| Formula | Space group | Method | Result |
|---|---|---|---|
| AlZn6Ca2 | R-3m | r2SCAN+rVV10 | calculated density 5.17 g cm⁻³; decomposition energy (negative if stable) 29 meV/atom; cohesive energy 2.29 eV per atom; electronic density of states at the Fermi level N(E_F) 0.33 per eV per atom |
| PdGeTe4(10-1) | P2/m | r2SCAN+rVV10 | surface energy per unit area 0.49 J/m2 |